First-principles data

InGaZnO4 (amorphous, low density, 5.24 g/cm³), O atom (bonded to 2 In and 1 Ga at 1.85 to 2.17 Å), melt-quench model no. 1, without defects by HSE06 on r²SCAN geometries (remark: such values missed their lab check; a learned potential made the glass) -> ¹⁷O quadrupole coupling C_Q (eQV_zz/h) 3.97 MHz